cubic Fe (space group Im-3m), Cr on Fe's site at the 1/2⟨111⟩ edge dislocation, Burgers vector b = 1/2⟨111⟩, ξ = ⟨112⟩, glide on (110), linear defect density of 1 per 7.0 Å by RPBE (remark: functionals differ widely in iron) => Hirshfeld moment on the Cr atom at the dislocation core 2.68 μB